First-principles data

cubic boron arsenide (space group No. 216), B-site Mn (Mn_B), spin-polarized, total moment 3 μB at charge state +1 and 4 μB at charge state 0 by r2SCAN meta-GGA (remark: may be a broken-symmetry spin state; such values missed their lab check) -> 0 K emission peak width (FWHM) for capture of a CBM electron by the +1 charge state 0.09 eV
4H-SiC (space group P63mc), vanadium (V, which isn't a vacancy) on Si's site next to a vacancy of Si, 4H polytype, charge -2, spin 1/2, on the hexagonal site of Si and the quasi-cubic site of Si, about C1 symmetry, nucleus: Si with 4 C at 1.82 to 1.91 Å, 1.82 Å from the atom with the most spin by r²SCAN on HSE06 geometries (remark: the ground state is unsure) -> local spin population from Voronoi analysis 0.004 electrons
protonolysis reaction AlH(CH3)2(g) + PH3(g) → AlH(CH3)(PH2)(g) + CH4(g) by ωB97X-D3(BJ) -> r(Al–C) of the reacting bond in the first reactant 1.95 angstrom, Mayer bond order of the reacting Al-C bond in the first reactant 1.06, Hirshfeld partial charge on the Al atom of the first reactant 0.55 e, length of the reacting H–P bond in the second reactant 1.42 angstrom, Mayer bond order (MBO) of the reactive H–P bond in the second reactant 0.98
hydroxylated wurtzite ZnO(10-10) bearing terminal OH, bridging OH and H2O at 3.0, 3.0 and 3.0 per nm² respectively, Hf atom (in C8H25HfN4; bonded to 4 N, and to O of the surface) of reacted Hf(NMe2)4 (turned into C8H25HfN4 (with H from the slab, on O)), adsorbed at a surface density of 0.75 × 10¹⁴ per cm² by HSE06 ΔSCF on r²SCAN+rVV10 geometries (remark: not checked against measurements; other products may be lower; less sure for a transition metal in a compound) -> ΔBE(Hf 4f7/2) vs. Hf bound to 4 N in Hf(NMe2)4(g) 0.00 eV
Zr(N(CH3)2)3 adsorbed on Al-terminated D023-ZrAl3(110) by r²SCAN+rVV10//rev-vdW-DF2 (remark: the same calculation in rev-vdW-DF2 missed its lab check) -> E_f (vs. Zr(s), CH4(g), NH3(g), H2(g)) 2.32 eV
Ti5Si3 (space group P63/mcm), cleavage on the (0001) plane, Mn5Si3-type structure, cut between atomic planes 1.28 Å apart, with Ti outermost on one side and Ti and Si on the other by PBEsol on rescaled r²SCAN geometries (remark: not checked against measurements; may be of another magnetic state) -> relaxed cleavage energy (sum over both faces, 1×1 cell) 4.53 J/m², rigid decohesion energy (sum over both surfaces, no relaxation) 4.81 J/m², peak cohesive stress in unrelaxed cleavage, approximated by the stress at r2SCAN's peak-stress opening 28.6 GPa
β-Ga2O3 (space group C2/m), Ca on Ga's site next to Zn on Ga's site, charge -1, spin 1/2, on the Ga site with 4 O at a mean 1.84 Å and the Ga site with 6 O at a mean 2.00 Å, about C1 symmetry, nucleus: Ca with 6 O at 2.18 to 2.32 Å, part of the defect, 2.24 Å from the atom with the most spin by DD-PBE0 on HSE06 geometries (remark: the isotropic part lacks core polarization) -> isotropic hyperfine coupling constant a_iso of ⁴³Ca 3.01 MHz, anisotropic ⁴³Ca hyperfine constant b (A∥ = a + 2b) -0.18 MHz
non-crystalline Ga-Zn oxide of metal composition Ga:Zn = 1:1, O atom (of a hydroxyl; neighbours Zn at 1.96 Å (which has 4 O), Zn at 2.04 Å (4 O), Zn at 2.12 Å (4 O); H at 0.979 Å; 0.98 Å from the defect) at interstitial H (charge +1; as a hydroxyl; nearest metals Zn at 2.4 Å, Zn at 2.4 Å, Zn at 2.6 Å, Ga at 2.7 Å and Zn at 2.7 Å) by r²SCAN with a full core hole (remark: such values missed their lab check; a learned potential made the glass; includes a lasting rearrangement of the glass) -> E_onset(with defect) − E_onset(without defect) for the same atom's O K-edge absorption 1.69 eV, O K-edge absorption centroid shift relative to the same atom without the defect 1.19 eV
hydroxylated (-111) surface of monoclinic HfO2 with 2.3 terminal OH/nm² and 2.3 bridging OH/nm², band of the torsion of OH bonded to Hf (mixed with the motion of the slab's own bonds; one mode per cell) at the reacting site before the step O-H* + MoOCl4 → O-MoOCl3* + HCl, simulation cell of 1.3 nm² by DFT (PBEsol) (remark: not checked against measurements; other bonds also changed, which the equation doesn't show; less sure, as it couples to atoms that were held; rough, from few k-points) -> IR intensity per cell summed over both in-plane directions 200 km/mol
a-InGaZnO (In:Ga:Zn = 1:1:2), In atom (bonded to 6 O; 3.90 Å from the defect) at an O vacancy holding one H (charge -1; as H on metal; the missing O was bonded to 1 Ga and 2 Zn; nearest metals Zn at 1.6 Å, Ga at 1.7 Å, Zn at 2.1 Å, Zn at 3.2 Å and Ga at 3.3 Å) by r2SCAN meta-GGA (remark: such values missed their lab check, which had only other elements; a learned potential made the glass; it may ionize in a larger cell; metals trap two of the electrons, and in HSE06 such forms are almost never as stable as charge +1; the sign means little, as η is near 1) -> C_Q(¹¹⁵In) 133 MHz, ηQ 0.95
rutile-phase GeO2 (space group P42/mnm) with 4.17% of the Ge atoms replaced by Nb (1.5×10²¹ cm⁻³), periodic dopants in the neutral charge state, lattice vectors of the r2SCAN-relaxed undoped host, spin-orbit effects omitted by LAK on r²SCAN geometries (remark: not checked against measurements; other states lie between the host-like edges) -> calculated doping-induced band gap change between the host-like band edges 0.232 eV
aqueous cleavage of the Si-O bond of Si(OH)3-OSO2OH (a cluster model of SiO2 in sulfuric acid) by HO2⁻ (keeping its O-O bond), microsolvated by 3 extra waters, 1 mol/L etchant, associative route by ωB97M-V/SMD//B3LYP-D4 (remark: this method missed its lab check) -> ΔG(separated reactants → product complex) at 25 °C -121.5 kJ/mol
F⁻-induced Si–N bond scission in SiF3-NHSiH3 (a cluster representing silicon nitride) in water, 6 additional explicit H₂O, etchant at 1 mol L⁻¹, alternative pathway (associative) rather than the lowest found by PBE0-D3(BJ)/SMD//B3LYP-D4 (remark: this method missed its lab check; ωB97M-V's Si-N barriers are far below those from measured etch rates) -> ΔG‡(25 °C, largest rise from reactants or any earlier minimum) 30.5 kJ/mol
initially bare α-MoO3(010), after adsorbing 5.4 HF per nm², removal of one surface atom as H2O(g), 1.29 nm² cell by HSE06//r²SCAN+rVV10 (remark: not checked against measurements; a rebuilt layer, which a real surface needn't reach; an upper bound; the slab may be too thin) -> E_removal (easiest site found, any ligands from the surface) 0.73 eV
Si vacancy with added 3 H near the interface of SiO2 on 4H-SiC(11-20), 2.3 Å into the 4H-SiC from interface 1 by r2SCAN meta-GGA (remark: one site in one model; the same calculation in HSE06 missed its lab check) -> 0/-1 trap level above the valence band edge of 4H-SiC 1.14 eV
a-As2Se3, one NO molecule, site of lowest insertion energy in one supercell, nearest atom of the unperturbed glass 2.76 Å from its center, tightest contact N–Se 2.90 Å by PBE0-D3(BJ) on r²SCAN+rVV10 geometries (remark: not checked against measurements; a learned potential made the glass; the search can miss sites where the gas takes an electron or reacts) -> insertion energy (from the gas phase, negative when bound) -0.23 eV
C_O-H complex near the a-HfO2/a-InGaZnO4 interface, 3.1 Å deep in a-InGaZnO4, measured from interface 1 by r2SCAN meta-GGA (remark: one site in one model; one charge is only metastable; the glass itself may hold the carrier; the passivant doesn't stay bonded at the defect; includes a wider rearrangement of the stack; its depth differs with its charge; the same calculation in HSE06 missed its lab check) -> Fermi level above the amorphous InGaZnO4 VBM at which charge states +4 and +3 have equal formation energy 1.62 eV, Fermi level above the amorphous InGaZnO4 VBM at which charge states +3 and -1 have equal formation energy 2.22 eV
amorphous In2O3, O atom (bonded to 4 In at 2.10 to 2.34 Å) (the lower in coupling of 2 such), defect-free, quenched sample 6 by r²SCAN with semicore states (remark: such values missed their lab check; a learned potential made the glass) -> ¹⁷O QCC (C_Q) -1.54 MHz
bare MgO(100), one impact of a neutral 25 eV Ar atom, incident along the normal, aimed at a point 0.1 Å from the middle of the widest gap between the top atoms, on a line that passes 1.40 Å from O at the top and 1.45 Å from Mg at the top, slab at 0 K, depths below the host's highest atom, negative above it by r²SCAN molecular dynamics (remark: the total energy wasn't well conserved; one trajectory, not a mean) -> projectile's kinetic energy 1.2 fs into the simulation 25.05 eV, projectile's kinetic energy 7.1 fs into the simulation 25.06 eV, projectile's kinetic energy 13 fs into the simulation 24.80 eV, projectile's kinetic energy 19 fs into the simulation 23.05 eV, projectile's kinetic energy 25.5 fs into the simulation 15.74 eV, projectile's kinetic energy 28.6 fs into the simulation 10.55 eV
the reaction Ni(CH2CHCH2)(Cp)* → Ni(CH2CCH2)(Cp)* + H* on Si-terminated NiSi2(111) precovered with 5.2 H per nm², 1.15 nm² cell by harmonic transition-state theory on r²SCAN+rVV10//rev-vdW-DF2 (remark: the same calculation in rev-vdW-DF2 missed its lab check on clean surfaces' barriers; the saddle is mainly another motion than the bond's breaking; may be too fast, as any rise to the separated fragments isn't counted) -> log10 of the forward rate constant in s⁻¹ at 200 °C -1.6, log10 of the forward rate constant in s⁻¹ at 300 °C 1.0, log10 of the forward rate constant in s⁻¹ at 400 °C 2.8, log₁₀ of the reaction probability per gas-surface collision at 300 °C, without blocking by the layer -2.5
first intermediate in the aqueous cleavage of the Si-O bond of Si(OH)3-OB(OH)3⁻ (a cluster model of borosilicate glass) by H3PO4 with H3O⁺, 3 further explicit waters, etchant at 1 mol/L, its parts already together, associative path; at this point: adduct by B3LYP-D4/C-PCM -> Si(central)–O(leaving) bond length 1.667 angstrom
the reaction CH3C(CH2)CH3* → CH3C(CH)CH3* + H* on Al/Ru-terminated RuAl(110) by r²SCAN+rVV10//rev-vdW-DF2 (remark: not checked against measurements; the slab's lower magnetic state isn't used) -> energy of reaction with all species adsorbed separately -0.24 eV
SiGeSeTe in SnS-type monolayer form, Si and Se up, Ge and Te down, after relaxation of an initially polar structure by HSE06 on r²SCAN+rVV10 geometries (remark: not checked against measurements; another form is lower than the polar one) -> in-plane dipole moment per unit area (2D polarization) 501 pC/m, electrostatic potential step ΔV (upper minus lower vacuum) -0.434 V, metal-ion effective charge averaged over its polar off-centering 5.0 e
diamond-cubic Ge (space group Fd-3m), Bi on Ge's site next to interstitial O, net spin 1 μB at charge 0 and 0 μB at charge -1 by HISS (remark: one charge is never the lowest (negative U); the pair isn't bound at some charges) -> configuration-coordinate difference ΔQ between the q = 0 and q = -1 equilibrium geometries 4.87 amu^½ Å, largest shift in atomic position between the relaxed 0 and -1 charge states 0.46 angstrom
sapphire (aluminum oxide), interstitial Mo (Mo_i), spin-polarized, total moment 1 μB at charge state +1 and 0 μB at charge state 0 by r2SCAN meta-GGA -> configuration-coordinate difference ΔQ between the q = +1 and q = 0 equilibrium geometries 0.99 amu^½ Å, largest shift in atomic position between the relaxed +1 and 0 charge states 0.06 angstrom
reaction SiH3Cl* → SiH3* + Cl* on Si-terminated IrSi(011) (axes b < a < c) precovered with 4.4 PF3 per nm², A = 1.57 nm² by harmonic transition-state theory on RPBE//rev-vdW-DF2 (remark: only an estimate, as no saddle converged; the reactant is unbound in this method, so this means little) -> log10 of the forward rate constant in s⁻¹ at 200 °C -5.6, log10 of the forward rate constant in s⁻¹ at 300 °C -2.9, log10 of the forward rate constant in s⁻¹ at 400 °C -1.0
an SnS-type monolayer of Sn2SeTe (Sn and Se above, Sn and Te below), in a form with the polar displacement turned along the zigzag axis, on the polar form's lattice by r²SCAN+rVV10 (remark: not checked against measurements) -> total energy minus that of the polar form 71.33 meV per 4-atom cell
non-crystalline In-Zn oxide of metal composition In:Zn = 1:5, O atom (bonded to 4 Zn at 1.94 to 2.00 Å) (the highest in coupling of 3 such), defect-free, melt-quenched sample 3 by r²SCAN with semicore states (remark: such values missed their lab check; a learned potential made the glass) -> ¹⁷O QCC (C_Q) 2.85 MHz
scandium trialuminide (space group No. 221), L1₂ structure, uniaxial-stress compression along [100] by r2SCAN meta-GGA -> lateral strain normal to both the load axis and [010] at 0.8% axial compression 0.1 %, lateral strain normal to both the load axis and [010] at 2% axial compression 0.4 %, lateral strain normal to both the load axis and [010] at 4% axial compression 0.8 %, lateral strain normal to both the load axis and [010] at 6% axial compression 1.3 %, lateral strain normal to both the load axis and [010] at 8% axial compression 2.0 %, lateral strain normal to both the load axis and [010] at 10% axial compression 2.8 %
a-InGaZnO (In:Ga:Zn = 1:4:1), O atom (bonded to 1 In and 2 Ga at 1.85 to 2.04 Å), defect-free, melt-quenched sample 7 by r²SCAN with semicore states (remark: such values missed their lab check; a learned potential made the glass) -> ¹⁷O QCC (C_Q) 5.52 MHz
in-layer Cu interstitial defect in free-standing ML 1T-PtSe2 by dielectric-dependent range-separated hybrid r²SCAN -> preferred charge state when the Fermi level lies at the middle of the band gap 0.00 e, most positive stable charge state 1 e, stable charge state, min. -1 e
amorphous Ga-Zn oxide (Ga:Zn = 1:5), Zn atom (bonded to 3 O; to 4 O without the defect; 2.38 Å from the defect) at an O vacancy holding one H (charge +1; as H on metal; the missing O was bonded to 1 Ga and 3 Zn; nearest metals Zn at 1.9 Å, Ga at 2.0 Å, Zn at 2.0 Å, Zn at 2.4 Å and Zn at 3.1 Å) by r2SCAN meta-GGA (remark: not checked against measurements; a learned potential made the glass; without the cell's charged background, about 0.2 eV higher per unit of positive charge; with the core hole its sign may differ) -> initial-state Zn 1s core-level binding energy shift relative to the Zn average in the defect-free film 1.05 eV, initial-state ΔBE(Zn 1s) vs. the same atom without the defect 0.44 eV